DFT results

[r2SCAN+rVV10] K2UPuS4 in P2/m: spin polarization of the current = 100 %
[r2SCAN+U] CeU4O10 in R-3m: spin polarization of the current = 100 %